{"compound": "H-passivated Si(100)-2×1 (one H on every dimer atom) after H-to-Br exchange at an areal density of 5.1 nm⁻²", "system": "recoil ejection of Br from the surface, momentum imparted along the outward normal to the topmost atom, Br, held to the surface by 1 Br-Si bond, 1.18 nm² surface cell at 0 K", "method": "r²SCAN", "remark": "this method missed its lab check on differences between elements' cohesive energies", "rigid dissociation energy for loss of neutral Br (no atoms relaxed) [eV]": 3.59}